Relaxed structures from a DFT study of the etch step (*NH)2(*O)SiF + HF(g) + HF(g) → (*NH)2SiF2 + *OH + HF(g) (HF breaking the Si-O back bond, with a second HF as the proton's relay) on amorphous Si2N2O with 1.7 NH2, 3.4 OH and 3.4 NH per nm²

They can include metastable forms, forms that only their symmetry keeps from distorting, and reference structures, such as a clean host or a free molecule. Many lattices were held, and may come from another functional. Learned potentials proposed many of the starting structures, and made any amorphous part.

A slab (3 F, 25 H, 38 N, 17 O and 35 Si atoms), relaxed in r2SCAN+rVV10 with the first 43 atoms held:
118
Lattice="10.922 0 0 0.0679 10.7905 0 0 0 27.5" pbc="T T F"
H 0.708 9.594 6
H 10.115 7.177 6.79
N 0.896 10.101 6.853
H 7.609 5.787 6.981
H 4.85 7.588 7.139
H 3.106 3.447 7.18
H 0.412 4.178 7.151
H 6.426 8.573 7.28
H 3.903 5.499 7.486
H 7.761 3.693 7.649
O 9.733 1.228 7.785
H 4.053 0.94 7.923
N 7.094 8.241 7.956
Si 10.594 10.637 7.956
N 2.712 3.195 8.079
Si 4.576 6.609 8.206
Si 7.427 6.565 8.23
Si 10.137 7.73 8.165
N 9.49 9.339 8.226
N 7.232 0.273 8.261
Si 1.631 9.395 8.302
H 3.095 9.39 8.338
N 7.762 3.069 8.437
Si 1.142 3.917 8.402
H 6.286 0.528 8.525
Si 8.35 1.501 8.583
N 0.922 7.84 8.628
Si 3.59 1.934 8.909
Si 7.85 9.495 8.861
N 6.018 6.035 9.082
N 8.939 6.819 9.06
N 0.775 10.541 9.269
N 3.588 7.161 9.469
O 0.424 2.97 9.571
N 1.164 5.246 9.554
Si 1.85 6.815 9.665
O 4.874 2.335 9.835
O 2.588 1.441 10.069
Si 8.107 3.356 10.133
N 8.503 1.684 10.305
N 9.365 4.446 10.44
Si 9.002 6.091 10.548
Si 0.161 4.258 10.594
Si 1.462 0.436 10.608
N 7.651 9.653 10.609
Si 6.161 5.463 10.727
N 6.684 3.826 10.955
Si 7.762 0.534 11.25
Si 3.832 7.176 11.187
Si 5.561 2.566 11.298
O 10.34 6.602 11.29
N 2.101 7.249 11.349
O 2.453 10.023 11.259
N 7.522 6.306 11.378
O 4.793 5.888 11.499
N 0.456 1.042 11.898
N 6.255 1.097 11.949
O 4.382 8.371 12.144
Si 1.805 8.776 12.065
N 0.134 9.107 12.07
O 4.609 3.374 12.333
N 0.432 4.019 12.321
Si 7.957 9.207 12.323
Si 10.418 7.642 12.547
N 8.802 10.725 12.524
Si 10.468 10.616 12.681
Si 0.855 2.419 12.882
Si 7.993 6.405 13.02
N 8.82 7.906 12.967
Si 5.92 0.171 13.44
N 2.465 2.265 13.39
N 6.627 9.32 13.412
Si 3.742 3.345 13.677
Si 10.74 5.074 13.688
N 0.359 6.739 13.698
N 2.3 8.678 13.72
Si 3.977 8.982 13.66
N 4.301 10.686 13.742
N 8.982 5.15 13.752
N 6.84 6.425 14.249
O 10.905 2.143 14.266
O 3.331 4.803 14.311
O 10.723 10.47 14.306
Si 3.263 1.124 14.458
O 6.658 0.995 14.645
Si 6.444 8.081 14.704
Si 1.346 7.692 14.774
N 4.429 2.368 14.906
O 6.756 3.738 14.938
N 4.775 8.226 14.946
Si 7.713 5.059 14.987
N 0.61 4.549 15.127
Si 0.331 0.87 15.241
Si 6.078 2.312 15.412
N 2.013 0.665 15.534
H 0.359 3.625 15.451
Si 2.193 5.038 15.508
H 4.734 5.354 15.461
H 4.241 7.57 15.505
H 10.736 9.102 15.516
N 2.298 6.698 15.807
O 0.454 8.48 15.891
O 7.357 8.454 16.004
F 5.071 5.638 16.302
H 2.281 10.788 16.272
H 7.789 7.688 16.411
N 8.318 5.371 16.54
H 9.317 5.49 16.647
H 9.538 0.96 16.673
O 10.502 0.979 16.665
F 2.638 4.217 16.789
H 2.128 6.948 16.777
N 6.465 2.059 17.039
H 6.362 1.122 17.402
H 7.901 4.948 17.36
H 6.267 2.75 17.751
H 5.445 4.936 17.768
F 5.94 4.609 18.493

A slab (3 F, 25 H, 38 N, 17 O and 35 Si atoms), relaxed in r2SCAN+rVV10 with the first 43 atoms held:
118
Lattice="10.922 0 0 0.0679 10.7905 0 0 0 27.5" pbc="T T F"
H 0.708 9.594 6
H 10.115 7.177 6.79
N 0.896 10.101 6.853
H 7.609 5.787 6.981
H 4.85 7.588 7.139
H 3.106 3.447 7.18
H 0.412 4.178 7.151
H 6.426 8.573 7.28
H 3.903 5.499 7.486
H 7.761 3.693 7.649
O 9.733 1.228 7.785
H 4.053 0.94 7.923
N 7.094 8.241 7.956
Si 10.594 10.637 7.956
N 2.712 3.195 8.079
Si 4.576 6.609 8.206
Si 7.427 6.565 8.23
Si 10.137 7.73 8.165
N 9.49 9.339 8.226
N 7.232 0.273 8.261
Si 1.631 9.395 8.302
H 3.095 9.39 8.338
N 7.762 3.069 8.437
Si 1.142 3.917 8.402
H 6.286 0.528 8.525
Si 8.35 1.501 8.583
N 0.922 7.84 8.628
Si 3.59 1.934 8.909
Si 7.85 9.495 8.861
N 6.018 6.035 9.082
N 8.939 6.819 9.06
N 0.775 10.541 9.269
N 3.588 7.161 9.469
O 0.424 2.97 9.571
N 1.164 5.246 9.554
Si 1.85 6.815 9.665
O 4.874 2.335 9.835
O 2.588 1.441 10.069
Si 8.107 3.356 10.133
N 8.503 1.684 10.305
N 9.365 4.446 10.44
Si 9.002 6.091 10.548
Si 0.161 4.258 10.594
Si 1.459 0.439 10.614
N 7.652 9.653 10.612
Si 6.159 5.458 10.721
N 6.688 3.825 10.952
Si 3.829 7.191 11.186
Si 7.768 0.532 11.251
Si 5.581 2.543 11.281
O 10.328 6.619 11.295
N 2.099 7.257 11.348
O 2.438 10.027 11.286
N 7.514 6.313 11.362
O 4.797 5.902 11.506
N 0.454 1.053 11.907
N 6.266 1.088 11.957
Si 1.794 8.771 12.087
N 0.127 9.11 12.107
O 4.372 8.376 12.163
O 4.602 3.308 12.277
N 0.405 4.037 12.338
Si 7.943 9.219 12.332
N 8.798 10.729 12.532
Si 10.396 7.644 12.565
Si 10.464 10.63 12.693
Si 0.844 2.444 12.884
Si 7.961 6.418 13.006
N 8.796 7.913 12.974
N 2.448 2.325 13.392
N 6.614 9.34 13.428
Si 5.908 0.189 13.459
Si 3.738 3.409 13.617
Si 10.702 5.086 13.708
N 8.944 5.175 13.734
H 4.157 5.562 13.694
N 0.336 6.733 13.709
N 2.296 8.65 13.745
Si 3.961 8.995 13.683
N 4.286 10.705 13.772
O 3.439 4.964 13.95
N 6.783 6.433 14.22
O 10.896 2.175 14.269
O 10.701 10.513 14.323
Si 3.251 1.185 14.451
O 6.616 1.012 14.686
Si 6.431 8.088 14.703
O 6.775 3.725 14.842
Si 1.318 7.664 14.787
N 4.4 2.443 14.882
Si 7.667 5.073 14.958
N 4.754 8.206 14.962
Si 0.329 0.91 15.248
N 0.369 4.567 15.242
Si 6.038 2.37 15.387
H 4.275 7.432 15.413
H 10.745 9.164 15.421
N 2.009 0.697 15.524
H 0.052 3.634 15.482
O 0.408 8.516 15.844
N 2.163 6.661 15.912
O 7.355 8.442 15.996
H 2.279 10.774 16.217
Si 1.47 5.184 16.354
H 7.757 7.664 16.415
N 8.224 5.406 16.529
H 4.238 4.69 16.621
H 9.548 0.961 16.689
O 10.508 1.036 16.677
F 2.627 4.114 16.678
H 9.225 5.469 16.673
H 2.367 7.214 16.743
F 5.07 5.079 16.82
N 6.38 2.208 17.047
H 7.783 4.943 17.312
H 6.311 1.284 17.45
H 6.014 2.9 17.686
F 0.774 5.298 17.782

A slab (3 F, 25 H, 38 N, 17 O and 35 Si atoms), relaxed in r2SCAN+rVV10 with the first 43 atoms held:
118
Lattice="10.922 0 0 0.0679 10.7905 0 0 0 27.5" pbc="T T F"
H 0.708 9.594 6
H 10.115 7.177 6.79
N 0.896 10.101 6.853
H 7.609 5.787 6.981
H 4.85 7.588 7.139
H 3.106 3.447 7.18
H 0.412 4.178 7.151
H 6.426 8.573 7.28
H 3.903 5.499 7.486
H 7.761 3.693 7.649
O 9.733 1.228 7.785
H 4.053 0.94 7.923
N 7.094 8.241 7.956
Si 10.594 10.637 7.956
N 2.712 3.195 8.079
Si 4.576 6.609 8.206
Si 7.427 6.565 8.23
Si 10.137 7.73 8.165
N 9.49 9.339 8.226
N 7.232 0.273 8.261
Si 1.631 9.395 8.302
H 3.095 9.39 8.338
N 7.762 3.069 8.437
Si 1.142 3.917 8.402
H 6.286 0.528 8.525
Si 8.35 1.501 8.583
N 0.922 7.84 8.628
Si 3.59 1.934 8.909
Si 7.85 9.495 8.861
N 6.018 6.035 9.082
N 8.939 6.819 9.06
N 0.775 10.541 9.269
N 3.588 7.161 9.469
O 0.424 2.97 9.571
N 1.164 5.246 9.554
Si 1.85 6.815 9.665
O 4.874 2.335 9.835
O 2.588 1.441 10.069
Si 8.107 3.356 10.133
N 8.503 1.684 10.305
N 9.365 4.446 10.44
Si 9.002 6.091 10.548
Si 0.161 4.258 10.594
Si 1.462 0.436 10.613
N 7.658 9.661 10.616
Si 6.16 5.457 10.719
N 6.689 3.825 10.953
Si 3.834 7.168 11.195
Si 7.772 0.539 11.257
Si 5.576 2.551 11.283
O 10.331 6.612 11.294
N 2.099 7.245 11.349
O 2.445 10.026 11.287
N 7.512 6.318 11.364
O 4.8 5.886 11.485
N 0.454 1.04 11.905
N 6.27 1.097 11.958
Si 1.803 8.762 12.074
N 0.136 9.101 12.098
O 4.379 8.373 12.157
O 4.591 3.295 12.285
N 0.384 4.023 12.345
Si 7.952 9.233 12.331
N 8.811 10.739 12.538
Si 10.397 7.641 12.557
Si 10.475 10.615 12.697
Si 0.835 2.429 12.884
Si 7.95 6.438 13.007
N 8.8 7.924 12.966
N 2.439 2.315 13.381
N 6.629 9.376 13.434
Si 5.909 0.216 13.462
Si 3.707 3.445 13.609
Si 10.658 5.07 13.696
N 8.911 5.175 13.723
N 0.317 6.716 13.711
N 2.309 8.628 13.734
Si 3.974 8.995 13.673
O 3.442 5.014 13.792
N 4.292 10.71 13.797
O 10.883 2.137 14.265
N 6.82 6.496 14.262
O 10.732 10.459 14.328
Si 3.243 1.201 14.455
H 3.059 5.437 14.589
O 6.586 1.068 14.687
Si 6.445 8.143 14.707
Si 1.351 7.618 14.753
N 4.353 2.494 14.909
O 6.727 3.778 14.864
Si 7.652 5.103 14.972
N 4.752 8.191 14.963
H 4.402 7.25 15.118
Si 0.33 0.878 15.245
N 0.269 4.531 15.248
Si 5.999 2.419 15.397
N 2.01 0.699 15.534
H 10.84 3.607 15.477
H 10.844 9.099 15.513
N 2.201 6.459 15.753
O 0.515 8.431 15.895
O 7.349 8.569 15.999
H 2.294 10.774 16.222
Si 1.268 5.192 16.412
H 2.81 6.905 16.438
H 7.629 7.822 16.543
N 8.166 5.344 16.572
H 9.534 0.878 16.662
O 10.491 0.988 16.669
H 9.108 5.663 16.754
H 4.011 4.385 16.859
F 2.291 4.085 16.97
F 4.798 4.883 16.959
N 6.35 2.24 17.056
H 7.882 4.666 17.267
H 6.325 1.307 17.442
H 5.961 2.906 17.708
F 0.481 5.602 17.727

A slab (3 F, 25 H, 38 N, 17 O and 35 Si atoms), relaxed in r2SCAN+rVV10 with the first 43 atoms held:
118
Lattice="10.922 0 0 0.0679 10.7905 0 0 0 27.5" pbc="T T F"
H 0.708 9.594 6
H 10.115 7.177 6.79
N 0.896 10.101 6.853
H 7.609 5.787 6.981
H 4.85 7.588 7.139
H 3.106 3.447 7.18
H 0.412 4.178 7.151
H 6.426 8.573 7.28
H 3.903 5.499 7.486
H 7.761 3.693 7.649
O 9.733 1.228 7.785
H 4.053 0.94 7.923
N 7.094 8.241 7.956
Si 10.594 10.637 7.956
N 2.712 3.195 8.079
Si 4.576 6.609 8.206
Si 7.427 6.565 8.23
Si 10.137 7.73 8.165
N 9.49 9.339 8.226
N 7.232 0.273 8.261
Si 1.631 9.395 8.302
H 3.095 9.39 8.338
N 7.762 3.069 8.437
Si 1.142 3.917 8.402
H 6.286 0.528 8.525
Si 8.35 1.501 8.583
N 0.922 7.84 8.628
Si 3.59 1.934 8.909
Si 7.85 9.495 8.861
N 6.018 6.035 9.082
N 8.939 6.819 9.06
N 0.775 10.541 9.269
N 3.588 7.161 9.469
O 0.424 2.97 9.571
N 1.164 5.246 9.554
Si 1.85 6.815 9.665
O 4.874 2.335 9.835
O 2.588 1.441 10.069
Si 8.107 3.356 10.133
N 8.503 1.684 10.305
N 9.365 4.446 10.44
Si 9.002 6.091 10.548
Si 0.161 4.258 10.594
Si 1.463 0.438 10.612
N 7.655 9.661 10.615
Si 6.161 5.459 10.72
N 6.689 3.825 10.954
Si 3.835 7.169 11.193
Si 7.767 0.54 11.254
Si 5.572 2.556 11.284
O 10.335 6.611 11.286
N 2.102 7.247 11.348
O 2.449 10.029 11.286
N 7.513 6.319 11.37
O 4.802 5.889 11.487
N 0.456 1.044 11.906
N 6.268 1.1 11.959
O 4.385 8.377 12.15
Si 1.804 8.764 12.069
N 0.136 9.1 12.077
O 4.584 3.299 12.282
N 0.385 4.023 12.347
Si 7.954 9.231 12.326
Si 10.402 7.641 12.548
N 8.81 10.739 12.532
Si 10.474 10.612 12.673
Si 0.836 2.433 12.892
Si 7.959 6.434 13.013
N 8.806 7.924 12.963
N 2.44 2.314 13.387
N 6.635 9.38 13.434
Si 5.915 0.221 13.464
Si 3.708 3.447 13.615
Si 10.668 5.073 13.707
N 8.916 5.168 13.722
N 0.323 6.721 13.7
N 2.311 8.635 13.727
Si 3.975 8.997 13.664
O 3.456 5.014 13.813
N 4.299 10.708 13.801
O 10.889 2.128 14.279
N 6.846 6.507 14.288
O 10.732 10.44 14.305
Si 3.251 1.202 14.455
H 3.044 5.421 14.61
O 6.603 1.072 14.686
Si 1.363 7.611 14.747
Si 6.447 8.153 14.706
N 4.366 2.484 14.898
O 6.729 3.795 14.923
N 4.75 8.18 14.95
Si 7.676 5.111 14.994
H 4.399 7.233 15.061
Si 0.348 0.849 15.211
N 0.28 4.549 15.254
Si 6.001 2.413 15.407
N 2.014 0.683 15.535
H 10.84 9.079 15.475
H 10.73 3.716 15.582
N 2.212 6.455 15.738
O 0.523 8.439 15.88
O 7.333 8.615 16.003
H 2.296 10.732 16.195
H 2.814 6.911 16.42
Si 1.238 5.229 16.457
H 9.529 0.534 16.555
O 10.434 0.867 16.63
N 8.187 5.344 16.595
H 7.563 7.895 16.604
H 9.065 5.827 16.75
N 6.334 2.211 17.065
F 2.21 4.17 17.119
H 8.166 4.532 17.203
H 6.281 1.272 17.435
H 10.343 2.265 17.417
H 5.952 2.865 17.733
F 10.273 3.176 17.694
F 0.403 5.819 17.668

A slab (3 F, 25 H, 38 N, 17 O and 35 Si atoms), relaxed in r2SCAN+rVV10 with the first 43 atoms held:
118
Lattice="10.922 0 0 0.0679 10.7905 0 0 0 27.5" pbc="T T F"
H 0.708 9.594 6
H 10.115 7.177 6.79
N 0.896 10.101 6.853
H 7.609 5.787 6.981
H 4.85 7.588 7.139
H 3.106 3.447 7.18
H 0.412 4.178 7.151
H 6.426 8.573 7.28
H 3.903 5.499 7.486
H 7.761 3.693 7.649
O 9.733 1.228 7.785
H 4.053 0.94 7.923
N 7.094 8.241 7.956
Si 10.594 10.637 7.956
N 2.712 3.195 8.079
Si 4.576 6.609 8.206
Si 7.427 6.565 8.23
Si 10.137 7.73 8.165
N 9.49 9.339 8.226
N 7.232 0.273 8.261
Si 1.631 9.395 8.302
H 3.095 9.39 8.338
N 7.762 3.069 8.437
Si 1.142 3.917 8.402
H 6.286 0.528 8.525
Si 8.35 1.501 8.583
N 0.922 7.84 8.628
Si 3.59 1.934 8.909
Si 7.85 9.495 8.861
N 6.018 6.035 9.082
N 8.939 6.819 9.06
N 0.775 10.541 9.269
N 3.588 7.161 9.469
O 0.424 2.97 9.571
N 1.164 5.246 9.554
Si 1.85 6.815 9.665
O 4.874 2.335 9.835
O 2.588 1.441 10.069
Si 8.107 3.356 10.133
N 8.503 1.684 10.305
N 9.365 4.446 10.44
Si 9.002 6.091 10.548
Si 0.161 4.258 10.594
Si 1.456 0.443 10.607
N 7.647 9.661 10.618
Si 6.16 5.465 10.726
N 6.686 3.829 10.956
Si 3.833 7.184 11.189
Si 7.759 0.544 11.262
Si 5.557 2.573 11.297
O 10.335 6.609 11.292
N 2.101 7.259 11.347
O 2.447 10.036 11.269
N 7.523 6.314 11.373
O 4.8 5.903 11.5
N 0.431 1.045 11.885
N 6.263 1.117 11.986
O 4.386 8.381 12.148
Si 1.796 8.784 12.063
N 0.126 9.112 12.072
O 4.572 3.392 12.276
N 0.423 4.022 12.321
Si 7.957 9.216 12.331
N 8.794 10.733 12.542
Si 10.419 7.643 12.552
Si 10.463 10.621 12.682
Si 0.84 2.419 12.867
Si 7.999 6.408 13.009
N 8.819 7.913 12.977
N 2.453 2.237 13.333
Si 5.926 0.193 13.485
N 6.643 9.334 13.451
Si 3.693 3.372 13.612
Si 10.74 5.075 13.697
N 8.98 5.158 13.743
N 0.362 6.742 13.699
N 2.293 8.688 13.716
Si 3.965 8.99 13.661
N 4.31 10.685 13.766
O 3.189 4.815 14.146
N 6.836 6.432 14.231
O 10.901 2.155 14.261
O 10.724 10.481 14.311
Si 3.258 1.144 14.428
O 6.623 1.008 14.727
Si 6.398 8.053 14.667
N 4.405 2.411 14.839
Si 1.359 7.685 14.774
O 6.791 3.734 14.896
N 4.748 8.207 14.95
Si 7.704 5.07 14.972
Si 0.34 0.889 15.235
N 0.591 4.573 15.153
Si 6.024 2.377 15.405
H 4.216 7.459 15.397
N 2.02 0.687 15.52
H 0.344 3.656 15.496
Si 2.218 5.036 15.453
H 10.802 9.14 15.488
N 2.335 6.693 15.784
O 0.47 8.483 15.887
O 7.227 8.323 16.103
H 2.23 0.023 16.259
H 7.9 7.63 16.266
N 8.367 5.465 16.495
H 9.375 5.384 16.572
H 9.558 0.985 16.677
O 10.52 0.991 16.667
F 2.7 4.187 16.698
H 2.197 6.935 16.76
N 6.305 2.255 17.077
F 5.508 5.438 17.067
H 7.91 5.121 17.329
H 6.329 8.093 17.254
H 6.116 1.37 17.527
H 5.533 6.295 17.493
H 5.968 3.016 17.653
F 5.744 7.748 17.977

A slab (3 F, 25 H, 38 N, 17 O and 35 Si atoms), relaxed in r2SCAN+rVV10 with the first 43 atoms held:
118
Lattice="10.922 0 0 0.0679 10.7905 0 0 0 27.5" pbc="T T F"
H 0.708 9.594 6
H 10.115 7.177 6.79
N 0.896 10.101 6.853
H 7.609 5.787 6.981
H 4.85 7.588 7.139
H 3.106 3.447 7.18
H 0.412 4.178 7.151
H 6.426 8.573 7.28
H 3.903 5.499 7.486
H 7.761 3.693 7.649
O 9.733 1.228 7.785
H 4.053 0.94 7.923
N 7.094 8.241 7.956
Si 10.594 10.637 7.956
N 2.712 3.195 8.079
Si 4.576 6.609 8.206
Si 7.427 6.565 8.23
Si 10.137 7.73 8.165
N 9.49 9.339 8.226
N 7.232 0.273 8.261
Si 1.631 9.395 8.302
H 3.095 9.39 8.338
N 7.762 3.069 8.437
Si 1.142 3.917 8.402
H 6.286 0.528 8.525
Si 8.35 1.501 8.583
N 0.922 7.84 8.628
Si 3.59 1.934 8.909
Si 7.85 9.495 8.861
N 6.018 6.035 9.082
N 8.939 6.819 9.06
N 0.775 10.541 9.269
N 3.588 7.161 9.469
O 0.424 2.97 9.571
N 1.164 5.246 9.554
Si 1.85 6.815 9.665
O 4.874 2.335 9.835
O 2.588 1.441 10.069
Si 8.107 3.356 10.133
N 8.503 1.684 10.305
N 9.365 4.446 10.44
Si 9.002 6.091 10.548
Si 0.161 4.258 10.594
Si 1.464 0.434 10.607
N 7.642 9.666 10.608
Si 6.166 5.462 10.728
N 6.686 3.826 10.959
Si 3.833 7.159 11.195
Si 7.751 0.548 11.256
Si 5.55 2.575 11.298
O 10.346 6.6 11.279
O 2.468 10.034 11.278
N 7.521 6.318 11.385
N 2.106 7.257 11.351
O 4.796 5.876 11.494
N 0.426 1.037 11.867
N 6.249 1.113 11.979
N 0.145 9.107 12.047
Si 1.813 8.783 12.074
O 4.403 8.316 12.201
O 4.554 3.382 12.277
N 0.418 4.009 12.319
Si 7.965 9.222 12.308
Si 10.437 7.641 12.531
N 8.799 10.738 12.524
Si 10.465 10.609 12.658
Si 0.825 2.401 12.861
N 8.843 7.933 12.948
Si 8.018 6.445 13.02
N 2.438 2.201 13.319
N 6.644 9.338 13.406
Si 5.919 0.179 13.472
Si 3.661 3.354 13.603
Si 10.728 5.067 13.686
N 8.973 5.157 13.72
N 0.354 6.732 13.691
N 2.295 8.668 13.736
Si 3.973 8.938 13.691
N 4.308 10.644 13.803
O 3.136 4.787 14.14
O 10.887 2.124 14.254
N 6.92 6.506 14.305
O 10.735 10.446 14.278
Si 3.241 1.118 14.426
O 6.615 1.011 14.709
O 6.717 3.734 14.696
Si 6.498 8.156 14.726
N 4.374 2.392 14.832
Si 1.339 7.664 14.786
Si 7.671 5.028 14.908
N 4.789 8.119 14.97
N 0.547 4.548 15.148
Si 0.323 0.847 15.219
Si 6.005 2.398 15.326
H 0.313 3.611 15.446
N 2.003 0.682 15.527
Si 2.176 5.008 15.46
H 10.717 9.069 15.515
H 4.774 6.393 15.657
N 2.272 6.657 15.807
H 4.459 8.397 15.889
O 0.451 8.468 15.895
O 7.316 8.714 16.001
H 2.206 0.061 16.303
F 5.039 5.704 16.264
N 8.263 5.013 16.539
H 9.54 0.687 16.634
O 10.476 0.913 16.64
H 9.278 5.095 16.585
F 2.64 4.126 16.689
H 2.106 6.879 16.783
H 7.435 8.124 16.779
N 6.344 2.407 17.003
H 7.98 4.161 17.027
H 7.808 6.178 17.409
H 6.391 1.507 17.463
H 5.785 3.039 17.565
F 7.569 6.986 17.955

A slab (3 F, 25 H, 38 N, 17 O and 35 Si atoms), relaxed in r2SCAN+rVV10 with the first 43 atoms held:
118
Lattice="10.922 0 0 0.0679 10.7905 0 0 0 27.5" pbc="T T F"
H 0.708 9.594 6
H 10.115 7.177 6.79
N 0.896 10.101 6.853
H 7.609 5.787 6.981
H 4.85 7.588 7.139
H 3.106 3.447 7.18
H 0.412 4.178 7.151
H 6.426 8.573 7.28
H 3.903 5.499 7.486
H 7.761 3.693 7.649
O 9.733 1.228 7.785
H 4.053 0.94 7.923
N 7.094 8.241 7.956
Si 10.594 10.637 7.956
N 2.712 3.195 8.079
Si 4.576 6.609 8.206
Si 7.427 6.565 8.23
Si 10.137 7.73 8.165
N 9.49 9.339 8.226
N 7.232 0.273 8.261
Si 1.631 9.395 8.302
H 3.095 9.39 8.338
N 7.762 3.069 8.437
Si 1.142 3.917 8.402
H 6.286 0.528 8.525
Si 8.35 1.501 8.583
N 0.922 7.84 8.628
Si 3.59 1.934 8.909
Si 7.85 9.495 8.861
N 6.018 6.035 9.082
N 8.939 6.819 9.06
N 0.775 10.541 9.269
N 3.588 7.161 9.469
O 0.424 2.97 9.571
N 1.164 5.246 9.554
Si 1.85 6.815 9.665
O 4.874 2.335 9.835
O 2.588 1.441 10.069
Si 8.107 3.356 10.133
N 8.503 1.684 10.305
N 9.365 4.446 10.44
Si 9.002 6.091 10.548
Si 0.161 4.258 10.594
Si 1.459 0.44 10.606
N 7.651 9.655 10.612
Si 6.161 5.464 10.728
N 6.686 3.827 10.954
Si 3.834 7.179 11.188
Si 7.762 0.535 11.252
Si 5.565 2.566 11.291
O 10.34 6.601 11.291
N 2.102 7.253 11.349
O 2.453 10.032 11.262
N 7.522 6.307 11.383
O 4.795 5.892 11.498
N 0.443 1.043 11.89
N 6.259 1.103 11.955
O 4.383 8.376 12.146
Si 1.805 8.782 12.061
N 0.133 9.107 12.067
O 4.596 3.373 12.3
N 0.422 4.018 12.326
Si 7.955 9.212 12.328
Si 10.417 7.642 12.545
N 8.8 10.729 12.531
Si 10.467 10.615 12.676
Si 0.847 2.415 12.876
Si 7.988 6.41 13.028
N 8.82 7.909 12.969
N 2.461 2.243 13.357
N 6.631 9.336 13.425
Si 5.923 0.186 13.452
Si 3.715 3.359 13.63
Si 10.729 5.074 13.694
N 0.358 6.741 13.701
N 2.301 8.69 13.715
Si 3.982 8.984 13.666
N 8.975 5.156 13.76
N 4.309 10.689 13.763
O 3.216 4.817 14.15
O 10.909 2.146 14.271
N 6.847 6.444 14.271
O 10.733 10.467 14.301
Si 3.263 1.138 14.448
O 6.636 1.028 14.661
Si 6.444 8.096 14.713
Si 1.351 7.705 14.764
N 4.408 2.412 14.884
O 6.769 3.76 14.991
Si 7.714 5.083 15.009
N 4.772 8.216 14.954
N 0.596 4.562 15.148
Si 0.337 0.868 15.236
Si 6.049 2.35 15.42
Si 2.2 5.066 15.403
H 4.257 7.476 15.423
N 2.019 0.681 15.536
H 0.352 3.637 15.476
H 10.737 9.093 15.532
N 2.324 6.706 15.777
O 0.466 8.476 15.898
O 7.354 8.483 16.013
H 2.225 0.005 16.265
H 7.775 7.717 16.432
N 8.343 5.414 16.55
H 9.331 5.621 16.615
H 9.54 0.905 16.658
O 10.503 0.958 16.661
F 2.756 4.259 16.695
H 2.137 6.93 16.75
N 6.371 2.085 17.058
H 4.211 4.799 17.081
F 5.001 5.314 17.199
H 8.013 4.943 17.383
H 6.259 1.163 17.45
H 6.414 2.799 17.77
H 5.977 4.892 18.411
F 6.648 4.496 18.942

A slab (2 F, 24 H, 38 N, 17 O and 35 Si atoms), relaxed in r2SCAN+rVV10 with the first 43 atoms held:
116
Lattice="10.922 0 0 0.0679 10.7905 0 0 0 27.5" pbc="T T F"
H 0.708 9.594 6
H 10.115 7.177 6.79
N 0.896 10.101 6.853
H 7.609 5.787 6.981
H 4.85 7.588 7.139
H 3.106 3.447 7.18
H 0.412 4.178 7.151
H 6.426 8.573 7.28
H 3.903 5.499 7.486
H 7.761 3.693 7.649
O 9.733 1.228 7.785
H 4.053 0.94 7.923
N 7.094 8.241 7.956
Si 10.594 10.637 7.956
N 2.712 3.195 8.079
Si 4.576 6.609 8.206
Si 7.427 6.565 8.23
Si 10.137 7.73 8.165
N 9.49 9.339 8.226
N 7.232 0.273 8.261
Si 1.631 9.395 8.302
H 3.095 9.39 8.338
N 7.762 3.069 8.437
Si 1.142 3.917 8.402
H 6.286 0.528 8.525
Si 8.35 1.501 8.583
N 0.922 7.84 8.628
Si 3.59 1.934 8.909
Si 7.85 9.495 8.861
N 6.018 6.035 9.082
N 8.939 6.819 9.06
N 0.775 10.541 9.269
N 3.588 7.161 9.469
O 0.424 2.97 9.571
N 1.164 5.246 9.554
Si 1.85 6.815 9.665
O 4.874 2.335 9.835
O 2.588 1.441 10.069
Si 8.107 3.356 10.133
N 8.503 1.684 10.305
N 9.365 4.446 10.44
Si 9.002 6.091 10.548
Si 0.161 4.258 10.594
Si 1.462 0.437 10.612
N 7.656 9.661 10.616
Si 6.16 5.458 10.719
N 6.69 3.826 10.953
Si 3.834 7.17 11.194
Si 7.771 0.54 11.256
Si 5.573 2.555 11.284
O 10.332 6.613 11.293
N 2.1 7.247 11.349
O 2.446 10.027 11.286
N 7.513 6.317 11.369
O 4.801 5.889 11.486
N 0.453 1.04 11.904
N 6.27 1.101 11.96
Si 1.803 8.763 12.073
N 0.136 9.101 12.096
O 4.383 8.376 12.152
O 4.588 3.303 12.281
N 0.385 4.023 12.343
Si 7.955 9.232 12.33
N 8.81 10.739 12.535
Si 10.399 7.641 12.557
Si 10.474 10.616 12.693
Si 0.836 2.429 12.882
Si 7.957 6.435 13.011
N 8.802 7.923 12.967
N 2.441 2.314 13.374
N 6.634 9.379 13.436
Si 5.914 0.22 13.464
Si 3.705 3.447 13.608
Si 10.67 5.068 13.702
N 8.917 5.169 13.727
N 0.318 6.717 13.711
N 2.311 8.631 13.731
Si 3.975 8.998 13.667
O 3.451 5.016 13.807
N 4.298 10.709 13.796
O 10.886 2.135 14.264
N 6.836 6.5 14.278
O 10.726 10.46 14.325
Si 3.243 1.2 14.448
H 3.056 5.42 14.61
O 6.6 1.074 14.687
Si 6.446 8.148 14.706
Si 1.355 7.62 14.753
N 4.357 2.486 14.894
O 6.715 3.794 14.911
Si 7.668 5.105 14.983
N 4.751 8.185 14.954
H 4.393 7.244 15.082
Si 0.333 0.875 15.242
N 0.302 4.528 15.242
Si 5.989 2.413 15.4
N 2.012 0.69 15.523
H 10.898 3.593 15.464
H 10.848 9.109 15.492
N 2.205 6.471 15.757
O 0.514 8.443 15.885
O 7.334 8.592 16.006
H 2.295 10.764 16.209
Si 1.259 5.213 16.436
H 2.788 6.938 16.449
N 8.172 5.332 16.589
H 7.61 7.858 16.569
H 9.543 0.843 16.66
O 10.497 0.977 16.667
H 9.082 5.733 16.778
N 6.308 2.225 17.068
F 2.232 4.146 17.088
H 7.985 4.579 17.24
H 6.322 1.276 17.417
H 5.813 2.815 17.723
F 0.39 5.714 17.671
